Q: What does PET-OMat-S (machine-learned potential) give for hexagonal Na2Zn2GeSn (P-6m2)?
A: The elastic constant C44 is 16.23 GPa, the Poisson's ratio (Hill average) is 0.264, the longitudinal speed of sound in a polycrystal is 3.610 km/s, the transverse speed of sound in a polycrystal is 2.044 km/s and the elastic Debye temperature is 244.7 K.